Computed values

compound; system; method; remark; elastic constant C44 [GPa]; elastic constant C55 [GPa]; elastic constant C66 [GPa]
HfO2:Cr (Pca2₁, 6.25% cation-site substitution, 1.56% of O sites vacant for charge balance); stress-free, one quasi-random Hf30Cr2O63 cell, single domain, axis 1 the long one and 3 along the polarization as counted from fluorite; DFT (LDA); not checked against measurements; 91; 88; 133
ZrO2:(Sc,Ta) in the polar Pca2₁ phase, on 12.5% and 12.5% of cation sites respectively; stress-free, one quasi-random Zr24Sc4Ta4O64 cell, single domain, axis 1 the long one and 3 along the polarization as counted from fluorite; r²SCAN+rVV10; not checked against measurements; 86; 87; 125